Computed values

When Ca on Ga's site next to P on N's site in wurtzite GaN (P63mc) (charge 0, spin 1/2, about C3v symmetry, nucleus: Ga with 3 N at 1.91 to 1.95 Å and 1 P at 2.23 Å, 2.23 Å from the atom with the most spin, mean of 3 alike) is calculated with PBEsol on HSE06 geometries, the ⁶⁹Ga quadrupolar coupling constant C$_{Q}$ is 16.0 MHz and the atomic spin population (Voronoi partitioning) is 0.007 electrons.